DFT results

r2SCAN+rVV10 gives the etch step (*Si)GeHCl2 → *SiH + GeCl2(g) (GeCl2 leaving) on (111)-oriented silicon in which every top surface atom carries one H atom (periodic slab with a lateral area of 1.15 nm²) (remark: not checked against measurements) a reaction energy (to the adsorbed products, before desorption) of 0.55 eV.
r2SCAN-D4//ωB97X-D3(BJ) predicts that the gas-phase dissociative ionization e⁻ + InCl(NH3) → InCl + NH3⁺ + 2 e⁻ (remark: not checked against measurements) has a thermochemical threshold at 0 K of 10.40 eV.
r2SCAN+rVV10 predicts that the reaction H2(g) + CH3* → H* + CH4(g) (exchange with a surface group; the molecule's H atom bonds to the surface group's C atom, and the rest of the molecule stays on the surface) at a surface Ga atom on GaN (11-20) surface, otherwise clean (neighbouring N atom carrying H, lateral cell area 1.14 nm²) has a transition-state interatomic distance of the H–C bond made in the reaction of 1.47 Å, a transition-state interatomic distance of the H–H bond broken in the reaction of 1.02 Å, a transition-state interatomic distance of the Ga–C bond broken in the reaction of 2.11 Å and a ν_i(TS), lower bound of 1120 cm-1.
DFT-r2SCAN gives an Ag dopant on a Ga site in corundum-type gallia a Q_Bader(Ag), q = +2 of 1.55 e, a Q_Bader(Ag), q = +1 of 1.40 e, a Q_Bader(Ag), q = 0 of 1.25 e, a Q_Bader(Ag), q = -1 of 1.00 e and a Q_Bader(Ag), q = -2 of 0.61 e.
HSE06 on r2SCAN geometries gives an O atom (bonded to 1 In and 2 Ga; 2.45 Å from the defect) at interstitial H (charge -1; as H on metal; nearest metals Ga at 1.7 Å, In at 2.0 Å, In at 2.7 Å, Ga at 3.1 Å and Ga at 3.1 Å) in amorphous phase of InGaZnO4 (270 K/ps quench) (remark: such values missed their lab check; a learned potential made the glass; usually not the lowest form at this charge) a C_Q(¹⁷O) of 4.44 MHz.
optB88-vdW//rev-vdW-DF2 predicts that the reaction RhCp(CO)2(g) + SiHCl3(g) + 3/2 H2(g) → RhSi(s) + CpH(g) + 2 CO(g) + 3 HCl(g) (remark: this method missed its lab check, putting depositions too far uphill) has a reaction energy without zero-point or thermal corrections of 2.14 eV, a ΔG_rxn (200 °C, each gas at 1 bar) of 0.38 eV, a ΔG_rxn (300 °C, each gas at 1 bar) of 0.03 eV and a ΔG_rxn (400 °C, each gas at 1 bar) of -0.31 eV.
harmonic transition-state theory on r2SCAN+rVV10//rev-vdW-DF2 predicts that loss of one H atom from adsorbed CH3CH to the surface, forming CH3C* and H*, on Si-terminated NiSi2(111) (remark: the same calculation in rev-vdW-DF2 missed its lab check on barriers) has a log10 of the rate constant of the forward reaction in s⁻¹ at 200 °C of -3.0, a log10 of the rate constant of the forward reaction in s⁻¹ at 300 °C of -0.1, a log10 of the rate constant of the forward reaction in s⁻¹ at 400 °C of 1.9 and a log10 of the backward rate constant in site⁻¹ s⁻¹ at 300 °C and unit coverages of 4.4.
PBE0-D3(BJ)//ωB97X-D3(BJ) gives gaseous WClBr2 (name: dibromochlorotungsten) (remark: not checked against measurements) a VIE of 8.23 eV, a vertical electron affinity EA_v of 1.56 eV, an electron affinity (adiabatic) of 1.96 eV and an anion vertical detachment energy of 2.61 eV.